Simulation summary

crystal; space group; method; result
CHAgO2; Pccn; r2SCAN+rVV10; "minimum H–C interatomic distance 1.10 angstrom; minimum C–O interatomic distance 1.25 angstrom; minimum Ag–O interatomic distance 2.29 angstrom"
CuAs₄S₃Cl; Pbcm, No. 57; r2SCAN+rVV10; "minimum Cu–S interatomic distance 2.23 angstrom; minimum As–S interatomic distance 2.24 angstrom; minimum Cu–Cl interatomic distance 2.36 angstrom"
Ti3WC4; I4/mmm; r2SCAN; "minimum Ti–C interatomic distance 2.15 angstrom; minimum W–C interatomic distance 2.16 angstrom"
Er₂FeGa₈; P4/mmm, No. 123; r2SCAN; "minimum Fe–Ga interatomic distance 2.47 angstrom; nearest-neighbour Ga–Ga distance 2.61 angstrom; minimum Er–Ga interatomic distance 2.96 angstrom"
ilmenite-type cobalt titanate; -; r2SCAN+U; "minimum Ti–O interatomic distance 1.88 angstrom; minimum Co–O interatomic distance 2.05 angstrom"
C₁₂H₁₀CdN₆O₃; P-1, No. 2; r2SCAN+rVV10; "minimum O–H interatomic distance 0.99 angstrom; minimum C–H interatomic distance 1.08 angstrom; minimum C–O interatomic distance 1.26 angstrom; nearest-neighbour N–N distance 1.32 angstrom; minimum C–N interatomic distance 1.33 angstrom; minimum Cd–N interatomic distance 2.30 angstrom"
CaCrIrO₆; P-31c, No. 163; r2SCAN; "minimum Cr–O interatomic distance 1.89 angstrom; minimum Ir–O interatomic distance 1.93 angstrom; minimum Ca–O interatomic distance 2.37 angstrom"
Ag₃TeS; R-3, No. 148; r2SCAN; "nearest-neighbour S–S distance 2.08 angstrom; minimum Ag–S interatomic distance 2.56 angstrom; minimum Ag–Te interatomic distance 2.82 angstrom"
MnPdTe₄; P2/m, No. 10; r2SCAN+rVV10; "minimum Pd–Te interatomic distance 2.70 angstrom; minimum Mn–Te interatomic distance 2.72 angstrom"
ordered YSe₀.₂S₀.₈; C2/m, No. 12; r2SCAN; "minimum Y–S interatomic distance 2.73 angstrom; minimum Y–Se interatomic distance 2.87 angstrom"
Cs₃Y₂PuTe₆; C2/m, No. 12; r2SCAN+rVV10; "minimum Y–Te interatomic distance 3.11 angstrom; minimum Pu–Te interatomic distance 3.16 angstrom; minimum Cs–Te interatomic distance 3.76 angstrom"
ZrAu2Al2; P4/nmm; r2SCAN; "minimum Au–Al interatomic distance 2.39 angstrom; minimum Zr–Al interatomic distance 3.12 angstrom"
BiTa₃(PO₄)₆; R3, No. 146; r2SCAN; "minimum P–O interatomic distance 1.49 angstrom; minimum Ta–O interatomic distance 1.95 angstrom; minimum Bi–O interatomic distance 2.30 angstrom"
CuTcBr6; C2/m; r2SCAN+U+rVV10; "minimum Cu–Br interatomic distance 2.44 angstrom; minimum Tc–Br interatomic distance 2.47 angstrom"
La₅Y₇; C2/m, No. 12; r2SCAN; minimum La–Y interatomic distance 3.61 angstrom
ZrAu₆Al₂; P-3m1, No. 164; r2SCAN; "minimum Au–Al interatomic distance 2.54 angstrom; minimum Zr–Au interatomic distance 2.92 angstrom"